First-principles data

At the rev-vdW-DF2//r²SCAN+rVV10 level, the reaction O-Sb(OEt)2* → O-Sb(OH)(OEt)* + CH2=CH2 (alkene elimination; following O-H* + Sb(OEt)3 → O-Sb(OEt)2* + EtOH; the grafted Sb is bonded to one O of the surface) on α-cristobalite SiO2(101) with 4.9 single silanols per nm² (1.63 nm² cell) (remark: not checked against measurements) shows an activation barrier of 2.02 eV and a reverse barrier (from the adsorbed products) of 1.19 eV.

According to RPBE//r²SCAN+rVV10, the reaction N-H* + InCl3 → N-InCl2* + HCl (first ligand exchange) on β-phase Si3N4(0001) at coverages of 6.0 NH2 nm⁻² and 6.0 NH nm⁻² (1.50 nm² supercell) (remark: r2SCAN+rVV10 missed its lab check on barriers) has an activation barrier (from the adsorbed state) of 1.29 eV, a transition-state energy (relative to the separated reactants) of 0.31 eV, a reverse barrier (from an intermediate) of 0.13 eV and an overall barrier (largest rise from any state to a later one, desorption included) of 1.62 eV.

According to RPBE//r²SCAN+rVV10, the ligand transfer O* + MoF6 → O-MoF5* + F*, which hands F to a top Hf atom (originally bonded to 5 O) on a-HfO2 surface, no adsorbates (1.19 nm² surface cell) (remark: not checked against measurements; a barrierless path may exist; a higher saddle may lie on the way; one patch of a glass that a learned potential made; the saddle may be that of another motion) has an activation barrier (from the adsorbed state) of -0.08 eV, a transition-state energy (relative to the separated reactants) of -1.33 eV, a reverse barrier of 0.45 eV and an overall barrier (largest rise from any state to a later one) of 0.00 eV.

At the rev-vdW-DF2//r²SCAN+rVV10 level, the reaction O-H* + SiH2(NEt2)2 → O-SiH2(NEt2)* + HNEt2 (first ligand exchange) on hydroxylated wurtzite-structure ZnO(10-10) slab with 3.0 on-top OH, 3.0 bridging OH and 3.0 H2O per nm² (1.34 nm² surface cell) (remark: r2SCAN+rVV10 missed its lab check on barriers; a higher saddle may lie on the way; a lower path may exist; crowded by its periodic images) shows an activation barrier (largest rise from a minimum to a saddle) of 0.33 eV and a transition-state energy (relative to the separated reactants) of -0.37 eV.

According to HSE06-D3(BJ)//r²SCAN+rVV10 with a CCSD(T) cluster correction, the reaction Si-H* + SiH3(NMe2) → Si-SiH3* + HNMe2 (ligand exchange on a hydrogen-ended surface) on Si(100)-2×1 slab with the dangling bond of every dimer atom saturated by one H (1.18 nm² supercell) (remark: not checked against measurements) has an activation barrier (from the adsorbed state) of 1.03 eV, a transition-state energy (relative to the separated reactants) of 0.57 eV, a reverse barrier (from the adsorbed products) of 0.78 eV and an overall barrier (largest rise from any state to a later one, desorption included) of 1.03 eV.

At the rev-vdW-DF2//r²SCAN+rVV10 level, the etch step (*Si)2(*SiCl)GeCl + HCl(g) → (*Si)(*SiCl)GeCl2 + *SiH (HCl breaking the Ge-Si back bond) on Cl-terminated Si0.5Ge0.5(100)-(2×1) with one Cl per dimer atom (Ge center, neighbors before reaction Cl (2.16 Å), Si (2.40 Å), Si (2.41 Å) and Si (2.46 Å), scission of the 2.41 Å bond, 1.22 nm² cell) (remark: r2SCAN+rVV10 missed its lab check on barriers; a lower path may exist; one random arrangement of the alloy) shows an activation barrier (from the adsorbed state) of 1.73 eV, a transition-state energy (relative to the separated reactants) of 1.58 eV, a reverse barrier of 1.34 eV and an overall barrier (largest rise from any state to a later one) of 1.73 eV.

At the r²SCAN+rVV10 level, the etch step (*Ge)3Ge(OH) + H2O(g) + H2O(g) → (*Ge)2Ge(OH)2 + *GeH + H2O(g) (H2O breaking the Ge-Ge back bond, with a second H2O as the proton's relay) on H-terminated Ge(111) (one H per surface Ge atom) (1.25 nm² surface cell) (remark: this method missed its lab check on barriers) shows an activation barrier (from the adsorbed state) of 2.62 eV, a transition-state energy (relative to the separated reactants) of 1.69 eV and a reverse barrier (from the adsorbed products) of 1.34 eV.

According to r²SCAN+rVV10, the ligand transfer F* + HCl → Cl* + HF, which hands Cl to a top Y atom (originally bonded to 8 F) on (010) YF3 surface (1.66 nm² surface cell) (remark: this method missed its lab check on barriers; a lower path may exist) has an activation barrier (from the adsorbed state) of 0.54 eV, a transition-state energy (relative to the separated reactants) of 0.02 eV and a reverse barrier (from the adsorbed products) of 0.39 eV.